First-principles data

LDA predicts that hexagonal Al2InP3 (P6322) (-3.6% biaxial strain in the (10-10) plane) (remark: without LO-TO splitting) has a highest optical phonon frequency at Γ of 390 cm-1.
rev-vdW-DF2 predicts that rhombohedral Ba4SrTe5 (R-3m) (remark: without LO-TO splitting) has a highest optical phonon frequency at Γ of 146 cm-1.
r²SCAN predicts that orthorhombic Na2InGaH4 (Amm2) (remark: without LO-TO splitting) has a highest optical phonon frequency at Γ of 1670 cm-1.
GGA-PBEsol gives B2 CoGa (Pm-3m) (at 3 GPa) (remark: without LO-TO splitting) a highest optical phonon frequency at Γ of 252 cm-1.